[LC-ωPBE-D3(BJ)/SMD//B3LYP-D4] Si-O bond scission at a Si(OH)-O vertex of a Si4O6 cage with H at all other vertices, by H3PO4 in aqueous solution (SiO2 cluster model), 3 extra explicit H2O, [etchant] = 1 M, associative pathway (remark: this method missed its lab check; the change with temperature is unreliable): lg(k/s⁻¹) per bond from Eyring theory at 80 °C and c(etchant) = 1 mol/L = 3.1, lg(k/s⁻¹) per bond from Eyring theory at 160 °C and c(etchant) = 1 mol/L = 2.8
[r²SCAN on HSE06 geometries] indium gallium zinc oxide InGaZnO4 [P2/m, monoclinic], (Li_Zn–W_In) defect complex, Ga and Zn ordered in rows, charge +1, spin 1/2, on the In site with 6 O at a mean 2.19 Å, about C1 symmetry, nucleus: In with 6 O at 2.14 to 2.26 Å, 3.34 Å from the atom with the most spin (remark: sensitive to the k-mesh): CQ(¹¹⁵In) = 149 MHz, spin density integrated over the atom's Voronoi cell = 0.019 electrons
[r2SCAN] a-In-Zn-O (cation ratio In:Zn = 1:5), O atom (bonded to 4 Zn; 3.06 Å from the defect) (the lower in shift of 2 such) at an O vacancy holding one H (charge -1; as H on metal; the missing O was bonded to 2 In and 2 Zn; nearest metals Zn at 1.8 Å, Zn at 2.0 Å, In at 2.3 Å, In at 2.7 Å and Zn at 3.4 Å) (remark: not checked against measurements; a learned potential made the glass; it may ionize in a larger cell; metals trap two of the electrons, and in HSE06 such forms are almost never as stable as charge +1; without the cell's charged background, about 0.2 eV higher per unit of positive charge; with the core hole its sign may differ): O 1s XPS binding energy shift (initial-state approximation) referenced to the mean of all O sites in the defect-free film = 0.12 eV, initial-state O 1s core-level binding energy shift relative to the same atom in the defect-free structure = 0.04 eV
[r²SCAN-D4//ωB97X-D3(BJ)] reactant-side complex (gas-phase ligand exchange, TaH2(CH3O)3 + AlH3 → TaH3(CH3O)2 + AlH2(CH3O)), singlet state (remark: not checked against measurements): enthalpy relative to the separated reactants at 298 K = -153.7 kJ mol⁻¹